First-principles data

Ru(EtCp)2 adsorbed on bare monoclinic ZrO2(-111) (molecular adsorption, coverage 0.75 nm⁻²) was studied in r2SCAN+rVV10, where its d_min(C_ads-Zr_surf) equals 2.80 angstrom, its maximum change in Ru–C bond length upon adsorption equals -0.033 angstrom and its largest C-C bond length change, adsorbed minus free molecule equals 0.013 angstrom.